According to r2SCAN+rVV10, a wurtzite Zn0.67Mg0.33O(0001) film sandwiched between Ni-terminated NiAl(001) electrodes under short-circuit conditions (8 cation layers thick, ordered alloy with zigzag minority-cation chains, CsCl-type NiAl strained to match the film, abrupt interfaces, single domain) (remark: not checked against measurements; a band edge is near the Fermi level in r2SCAN+rVV10, so carriers may spill into the film) has an out-of-plane polarization in the film's middle as a share of the bulk's of 101 %. At the r2SCAN meta-GGA level, Co-segregated Ir(111)/wz-AlN(000-1) coincidence interface, N-terminated (most stable interstitial site, one solute atom per 0.77 nm², matched at 4:3 surface cells, rotated by 30°, AlN strained by 1% and 1%) (remark: not checked against measurements; an idealized interface, with no sites tried inside the AlN) shows a segregation energy from a substitutional site in bulk Ir (negative if bound) of -0.27 eV. According to PBEsol on HSE06 geometries, a complex of a Ga substitutional and the Mn interstitial in Si (charge +1, spin 5/2, about C3v symmetry, nucleus: Si with 4 Si at 2.34 to 2.36 Å, 4.86 Å from the atom with the most spin, mean of 3 alike) (remark: the isotropic part lacks core polarization) has an isotropic ²⁹Si hyperfine coupling a of -3.85 MHz and an axial ²⁹Si hyperfine coupling b (A∥ = a + 2b) of -1.03 MHz. At the r2SCAN molecular dynamics level, one impact of a neutral 25 eV Ar atom on bare Ge(100), with buckled dimers (p(2×2)) (incident along the normal, on a line that passes 1.00 Å from Ge 1.6 Å below the top and 1.57 Å from Ge 3.0 Å below the top, slab at 0 K, depths below the host's highest atom, negative above it) (remark: one trajectory, not a mean) shows a gain in potential energy (at 1.2 fs) of -0.03 eV, a gain in potential energy (at 7.1 fs) of 0.02 eV, a gain in potential energy (at 13 fs) of 0.37 eV, a gain in potential energy (at 19 fs) of 1.86 eV, a gain in potential energy (at 25.4 fs) of 5.98 eV and a gain in potential energy (at 32.9 fs) of 11.21 eV. According to binary-encounter-Bethe (BEB) theory on G0W0 levels//ωB97X-D3(BJ), gaseous SiCl3(iPr-amd) (name: trichloro(N,N'-diisopropylacetamidinato)silane) (remark: not checked against measurements) has an electron-impact ionization rate coefficient (Maxwellian electrons, kT = 2 eV) of 8.4e-16 m³/s, an electron-impact ionization rate coefficient (Maxwellian electrons, kT = 3 eV) of 7.3e-15 m³/s, an electron-impact ionization rate coefficient (Maxwellian electrons, kT = 5 eV) of 5.1e-14 m³/s and an electron-impact ionization rate coefficient (Maxwellian electrons, kT = 10 eV) of 2.7e-13 m³/s. At the BEEF-vdW on rescaled rev-vdW-DF2 geometries level, substitutional Hf at a top-layer Si site of Co/Si-terminated CoSi2(110) (remark: the same calculation in rev-vdW-DF2 missed its lab check on pure metals) shows a substitution energy (Hf taken from solid Hf, Si returned to solid Si) of -0.04 eV and a segregation energy (from the like site 3.8 Å deep, negative if this site is favored) of -0.38 eV. According to r2SCAN-D4/SMD//B3LYP-D4, the aqueous cleavage of the Si-N bond of Si(NH2)2-NH in the ring Si(NH2)2NH(SiH2NH)3 (a cluster model of silicon nitride) by acid hydrolysis with H3O⁺ (3 further explicit waters, etchant at 1 mol/L, a second alternative to the lowest path found, associative path) (remark: this method missed its lab check; ωB97M-V's Si-N barriers are far below those from measured etch rates) has a Gibbs energy barrier at 25 °C (largest rise from the reactants or any minimum reached first) of 58.9 kJ/mol. According to r2SCAN+rVV10 on rescaled rev-vdW-DF2 geometries, Sb at one Ti site 4.2 Å deep in the TiN(100) slab (remark: the same calculation in rev-vdW-DF2 missed its lab check on pure metals) has a substitution energy (Sb taken from gaseous SbH3 minus 3/2 H2, Ti returned to solid Ti) of 7.17 eV.